{"compound": "In3NPAs", "space_group": "P3m1", "method": "PET-MAD-S 1.6 (machine-learned potential)", "volume per atom [Å3/atom]": 23}
{"compound": "B1 silver(I) chloride", "method": "PBEsol", "hole effective mass m_h* harmonically averaged over directions [m₀]": 0.632}
{"compound": "CuPt-ordered InGaAs2", "space_group": "R3m", "system": "+0.5% biaxial strain in the (0001) plane", "experimental value": "Ga0.5In0.5As (alloy, F-43m): band gap 0.72 eV (polycrystal, 300 K, direct, n = 5e16 to 2.5e18 cm-3, photoconductivity)", "method": "HSE06", "calculated minimum vertical band gap [eV]": 0.202}
{"compound": "WMoS4", "system": "sheet, +2.25% biaxial strain in its plane", "method": "LDA", "IP [eV]": 6.0}
{"compound": "rutile TiO2", "space_group": "P42/mnm", "system": "+3% biaxial strain in the (100) plane, other dimensions held", "experimental value": "unstrained TiO2 (rutile, P42/mnm): smallest direct gap 3.2 eV", "method": "LDA", "calculated minimum vertical band gap [eV]": 1.743}
{"compound": "lead tin titanium oxide Pb2SnTiO6", "space_group": "P4/mmm", "method": "LAK", "ΔE_f [eV atom⁻¹]": -2.2}
{"compound": "SnGeO2", "space_group": "P4/nmm", "method": "HSE06@PBE", "calculated minimum vertical band gap [eV]": 1.489}
{"compound": "Co5Ni2SiGe3", "space_group": "P-6m2", "method": "r2SCAN", "remark": "doubtful: it includes the strain energy of another functional's geometry", "ΔE_f [eV atom⁻¹]": -0.1}